Calculations on CoMnO4 (space group #74) with LDA yield a density of states within about 0.4 eV of the Fermi level of 0.767 states/eV per atom, a spin polarisation near the Fermi level of -20.81 % and a largest spin moment on one atom of 2.633 μB.

Calculations on Ga4Al4As5Sb3 (space group P3m1) with HSE06 yield a calculated widest gap near the Fermi level of 0.403 eV and a calculated gap between filled and empty levels of 0.403 eV.